r²SCAN gives trigonal CoNiCu$_{2}$ (P3m1) a volume of 11.1 Å³/atom.
DFT-LDA predicts that MgZnGa4Se6Te2 (C2) has a volume of 25.4 Å³/atom.
HSE gives rhombohedral Pb$_{3}$SnS$_{3}$Se (R3m) a volume of 26.7 Å³/atom.
r²SCAN predicts that hexagonal Li$_{3}$PdGa$_{2}$Al$_{3}$ (P$\bar{6}$2m) has a volume of 15.4 Å³/atom.
GAM gives ScAsO4 (Cmcm) a volume of 13.4 Å³/atom.
SevenNet-0 (machine-learned potential) gives tetragonal Ag$_{3}$Cu (P4/nmm) a volume of 16.5 Å³/atom.
GGA-PBEsol predicts that orthorhombic Ti$_{3}$Ge (Cmcm) has a volume of 15.5 Å³/atom.
HSE predicts that Mg2SeTe (P4/mmm) has a volume of 23.4 Å³/atom.
GGA-PBEsol gives hexagonal CoPt$_{2}$ (P$\bar{6}$2m) a volume of 13.8 Å³/atom.
rVV10 predicts that PtSe2Br2 (C2/m) has a volume of 25.6 Å³/atom.
r²SCAN gives Ti5Al3 (Fmmm) a volume of 16.4 Å³/atom.
r²SCAN+rVV10 predicts that MnAu2Zn (Fm-3m) has a volume of 15.8 Å³/atom.